Within GGA-PBE, Al2ZnO4 spinel is found to have a theoretical density of 4.46 g/cm3, an energy relative to the most stable decomposition products of -63 meV per atom and an atomisation energy per atom of 5.52 eV atom⁻¹. Measurements on it find a density of 4.62 g/cm³ (gahnite, 298 K).